HSE predicts that ZnIn2S2Te2 (P1) has a calculated band gap of 1.77 eV.